Calculated properties

| Formula | Space group | Method | ΔH_f [eV per atom] |
|---|---|---|---|
| orthorhombic MoCrN2 | Pmm2 | MACE-MPA-0 (machine-learned potential) | -0.4 |